Computed values

Mg(Si)-H(i) in 4H-SiC (space group P6_3mc) (4H polytype, charge +1, spin 1, on the quasi-cubic site of Si, about Cs symmetry, nucleus: Si with 4 C at 1.85 to 1.88 Å, 1.85 Å from the atom with the most spin, mean of 2 alike) was studied in DD-PBE0 on HSE06 geometries (remark: the isotropic part lacks core polarization), where its isotropic ²⁹Si hyperfine coupling a equals 11.8 MHz and its axial ²⁹Si hyperfine coupling b (A∥ = a + 2b) equals 0.22 MHz. Within r²SCAN on r²SCAN+rVV10 geometries, a surface O atom (bonded to H and Si, and to Mg of the adsorbate; 0.1 Å below the adsorbate-free surface's top heavy atom) beside the adsorbed product of the step Mg-O-H* + Hf(NMe2)4 → Mg-O-Hf(NMe2)3* + HNMe2 (earlier: MgCp2 binds at O-H and loses Cp as CpH, then H2O replaces the grafted group's Cp with OH, releasing CpH) on α-cristobalite SiO2(101) with 4.9 single silanols per nm² (coverage 0.61 per nm²) (remark: the product may have lower forms) is found to have a Bader charge of O (ground state) of -1.51 e and a Bader charge of O (with the core hole, counting its charge) of -1.03 e. Within r²SCAN+rVV10, α-Al2O3 (0001), hydroxylated to 15.3 bridging OH per nm², with 2.9 HCl adsorbed per nm² (1.37 nm² cell) is found to have a number of broken back bonds in the cell of 0.0. Within DFT (r2SCAN), magnesium-doped tetragonal Hf0.5Zr0.5O2 (space group P42/nmc) with Mg on 9.38% of its cation sites and compensating vacancies on 4.69% of its O sites (stress-free, one quasi-random Zr15Hf14Mg3O61 cell) (remark: the same calculation in r2SCAN+rVV10 missed its lab check) is found to have an energy relative to the polar Pca21 phase of -11.2 meV per formula unit. Within optB88-vdW//rev-vdW-DF2, BHOC(CH3)(CHC(CH3)(O))* → acac* + BH* on Rh(111) (acac: acetylacetonate) (remark: the same calculation in rev-vdW-DF2 missed its lab check) is found to have an activation barrier from the adsorbed reactant of 1.23 eV. Within TASK, oxygen vacancy near the a-Al2O3/a-InGa3Zn2O8 interface (0.3 Å into the amorphous InGa3Zn2O8 from interface 1, at a site bonded to 1 Al + 1 Ga + 1 Zn) (remark: one site in one model; includes a wider rearrangement of the stack; not converged with the cell's size; a lower structure may be missing; the same calculation in HSE06 missed its lab check) is found to have an effective correlation energy U (charge +1) of -1.04 eV. Within LAK on r²SCAN geometries, a Ga atom (bonded to 4 O at 1.84 to 1.90 Å) in low-density amorphous InGaZnO4 (4.75 g/cm³) (defect-free, quenched sample 2) (remark: such values missed their lab check; a learned potential made the glass) is found to have a quadrupole coupling C_Q of ⁷¹Ga of 14.9 MHz. Within r²SCAN+rVV10, the reaction Cl* + H* → HCl(g) (recombinative desorption) at neighbouring atoms of two dimers in one row (Si-Cl and Si-H) on otherwise H-covered Si(001)-2×1, with one As atom in the nearest like top site that isn't bonded to the site (no H on As, 2.36 nm² cell) (remark: not checked against measurements) is found to have a reaction energy (to the separated products) of 3.15 eV, a reaction energy (to the adsorbed products, before desorption) of 2.93 eV and a desorption energy of the gaseous product of 0.21 eV. the reaction Ti(NH3)CpCl2* → TiCpCl2* + NH3* on N/Ti-terminated TiN(100) was studied in optB88-vdW//rev-vdW-DF2 (remark: the same calculation in rev-vdW-DF2 missed its lab check), where its activation barrier from the adsorbed reactant equals 0.05 eV. an unsupported (111) nanosheet comprising 5 cationic layers of orthorhombic Pca21-Hf0.5Zr0.5O2 (polar axis c, Hf and Zr in alternate planes, with 1 × (F⁻ added on the positive face and H⁺ added on the negative face) per 45 Å² cell) was studied in r²SCAN+rVV10 (remark: not checked against measurements), where its spacing between cation layers 1 and 2 (counted from the polarization's positive face) equals 2.955 Å, its spacing between cation layers 2 and 3 (counted from the polarization's positive face) equals 2.943 Å, its spacing between cation layers 3 and 4 (counted from the polarization's positive face) equals 2.951 Å and its spacing between cation layers 4 and 5 (counted from the polarization's positive face) equals 2.937 Å. Within RPBE//rev-vdW-DF2, rock salt ScP (space group Fm-3m) (remark: not checked against measurements) is found to have a harmonic enthalpy of formation at 298 K (from solid Sc and black phosphorus) of -1.500 eV/atom. Within DFT (r2SCAN), the oxygen vacancy near the interface between nitrided SiO2 and the polar faces of 4H-SiC (0.9 Å into the amorphous SiO2 from interface 1, the Si face, (0001), of 4H-SiC against nitrided SiO2, at a site bonded to 2 Si, Fermi level at the VBM of 4H-SiC, against O2 molecules) (remark: one site in one model; not checked against measurements) is found to have a formation energy (charge +2) of 5.71 eV, a formation energy (charge +1) of 5.72 eV and a formation energy (charge 0) of 5.45 eV. Within HSE06 on r²SCAN geometries, a Ga atom (bonded to 5 O; to 4 O without the defect; 3.18 Å from the defect) at an O vacancy holding one H (charge -1; as H on metal; the missing O was bonded to 4 Ga; nearest metals Ga at 1.9 Å, Ga at 2.1 Å, Ga at 2.2 Å, Ga at 2.3 Å and Ga at 3.2 Å) in amorphous Ga2O3 (a-Ga2O3) (remark: such values missed their lab check; a learned potential made the glass; metals trap two of the electrons, and in HSE06 such forms are almost never as stable as charge +1) is found to have a quadrupole coupling C_Q of ⁷¹Ga of -18.7 MHz. Within RPBE on rescaled rev-vdW-DF2 geometries, O diffusion toward the bulk at the Ru(10-10) surface (1.4 O atoms/nm², from its most stable site on the surface to that up to 2.15 Å deep) is found to have an overall barrier (without zero-point energy) of 3.80 eV. the splitting of surface-bound NH into adsorbed hydrogen and nitrogen atoms on Si-terminated NiSi2(111) was studied in RPBE//rev-vdW-DF2, where its activation barrier from the adsorbed reactant equals 1.22 eV. Within r²SCAN on r²SCAN+rVV10 geometries, a surface Ru atom (bonded to 6 Al and 4 Ru, and to Cl of the adsorbate; level with the adsorbate-free surface's top heavy atom; one of 2 alike) beside reacted HfCl4 (split into Cl3Hf (on Al and Ru) and Cl (on Al and Ru)) on bare RuAl(110) (coverage 1.00 per nm²) (remark: other products may be lower) is found to have a Bader charge of Ru (ground state) of -1.55 e and a Bader charge of Ru (with the core hole, counting its charge) of -1.42 e.